{"formula": "intermetallic HfCo2Al5", "sg": "I4/mmm, #139", "xc": "DFT-r2SCAN", "bulk modulus [GPa]": 137}
{"formula": "MgZrPd4Zn2", "sg": "P4/mmm", "xc": "DFT-r2SCAN", "bulk modulus [GPa]": 141}
{"formula": "KSb4F13", "sg": "I-4", "xc": "DFT-r2SCAN", "bulk modulus [GPa]": 23}
{"formula": "Cs2Al2O(AsO4)2", "sg": "P-1, #2", "xc": "DFT-r2SCAN", "bulk modulus [GPa]": 30}
{"formula": "C15 TbAl2", "xc": "DFT-r2SCAN", "bulk modulus [GPa]": 86}
{"formula": "Rb2IrF6 (rubidium iridium fluoride)", "sg": "P-3m1, #164", "xc": "DFT-r2SCAN", "bulk modulus [GPa]": 30}
{"formula": "intermetallic La3Al2", "sg": "Immm, #71", "xc": "DFT-r2SCAN", "bulk modulus [GPa]": 47}
{"formula": "C14 PrOs2", "xc": "DFT-r2SCAN", "bulk modulus [GPa]": 204}
{"formula": "Heusler Cu2ZrAl", "sg": "Fm-3m, #225", "xc": "DFT-r2SCAN", "bulk modulus [GPa]": 141}
{"formula": "Ta4PtSi (tantalum platinum silicide)", "sg": "P4/mcc, #124", "xc": "DFT-r2SCAN", "bulk modulus [GPa]": 233}
{"formula": "Y2Pd4AlGe3", "sg": "P-4m2", "xc": "DFT-r2SCAN", "bulk modulus [GPa]": 127}
{"formula": "intermetallic Y3IrAg", "sg": "Fmmm, #69", "xc": "DFT-r2SCAN", "bulk modulus [GPa]": 72}
{"formula": "intermetallic YbIrSn", "sg": "P-62m, #189", "xc": "DFT-r2SCAN", "bulk modulus [GPa]": 117}
{"formula": "Ba2Au4AlSi3 (barium gold aluminum silicide)", "sg": "P-4m2, #115", "xc": "DFT-r2SCAN", "bulk modulus [GPa]": 81}
{"formula": "Sr3MnN3 (strontium manganese nitride)", "sg": "Cmcm, #63", "xc": "DFT-r2SCAN", "bulk modulus [GPa]": 78}
{"formula": "intermetallic ScAgZn2", "sg": "Fm-3m, #225", "xc": "DFT-r2SCAN", "bulk modulus [GPa]": 96}
{"formula": "Sc3Rh3GeAs2", "sg": "P-62m, #189", "xc": "DFT-r2SCAN", "bulk modulus [GPa]": 158}
{"formula": "Mn5Pd4Au", "sg": "P4/mmm", "xc": "DFT-r2SCAN", "bulk modulus [GPa]": 137}
{"formula": "TaNi4B2 (tantalum nickel boride)", "sg": "Cmmm, #65", "xc": "DFT-r2SCAN", "bulk modulus [GPa]": 268}
{"formula": "intermetallic VCoIrGa", "sg": "F-43m, #216", "xc": "DFT-r2SCAN", "bulk modulus [GPa]": 230}
{"formula": "intermetallic Ti2NiPd9", "sg": "P4/mmm, #123", "xc": "DFT-r2SCAN", "bulk modulus [GPa]": 185}
{"formula": "Ba2GaGe (barium gallium germanide)", "sg": "P21/m, #11", "xc": "DFT-r2SCAN", "bulk modulus [GPa]": 29}
{"formula": "intermetallic La2Zn6Ga3", "sg": "P-62m, #189", "xc": "DFT-r2SCAN", "bulk modulus [GPa]": 74}
{"formula": "Nd2B8O15", "sg": "P2/c, #13", "xc": "DFT-r2SCAN", "bulk modulus [GPa]": 195}
{"formula": "Y3Ga2Ge2 (yttrium gallium germanide)", "sg": "C2/m, #12", "xc": "DFT-r2SCAN", "bulk modulus [GPa]": 80}
{"formula": "intermetallic La2CoAgGa", "sg": "P21/m, #11", "xc": "DFT-r2SCAN", "bulk modulus [GPa]": 39}
{"formula": "MgPtSn", "sg": "F-43m", "xc": "DFT-r2SCAN", "bulk modulus [GPa]": 103}
{"formula": "VNi4P16 (vanadium nickel phosphide)", "sg": "C2/c, #15", "xc": "DFT-r2SCAN", "bulk modulus [GPa]": 130}
{"formula": "C10H4N2S6", "sg": "P-1", "xc": "r2SCAN+rVV10", "bulk modulus [GPa]": 15}
{"formula": "Ca2Al2O5 (calcium aluminum oxide)", "sg": "Fmmm, #69", "xc": "DFT-r2SCAN", "bulk modulus [GPa]": 147}
{"formula": "C26H24N2O6", "sg": "P-1, #2", "xc": "r2SCAN+rVV10", "bulk modulus [GPa]": 14}
{"formula": "intermetallic BaCa2Ga", "sg": "Cmcm, #63", "xc": "DFT-r2SCAN", "bulk modulus [GPa]": 21}